crystal; system; functional; remark; (+1/0) charge transition level above the VBM of GaN [eV]
Ga vacancy near the interface of Al2O3 on GaN(0001); 4.2-Å depth in GaN relative to interface 2, (000-1) (N-polar) GaN face adjoining Al2O3, bonded to 4 N atoms; HISS; "one site in one model; a metastable level in HSE06; a broken-symmetry spin state; the same calculation in HSE06 missed its lab check"; 1.28